Calculated properties

Calculations on N_i–Mn_Ga in hexagonal GaN (charge 0, spin 5/2, about C1 symmetry, nucleus: Ga with 4 N at 1.93 to 1.96 Å, 3.1 Å from the atom with the most spin) with r2SCAN on HSE06 geometries (remark: a state with opposed spins is lower; not HSE06's ground state; the isotropic part lacks core polarization; in a test radical the isotropic part was over 25% off the all-electron value) yield a gallium-69 contact hyperfine constant of 11.9 MHz and an anisotropic part (A∥ − a_iso)/2 of the ⁶⁹Ga hyperfine interaction of 0.81 MHz.